MACE-MPA-0 (machine-learned potential) gives Al₃CdGaO₈Zn (No. 160) (+1.5% biaxial strain in the (0001) plane, other dimensions held) a frequency of the lowest Γ-point optical mode (negative values denote imaginary frequencies) of 140.7 1/cm.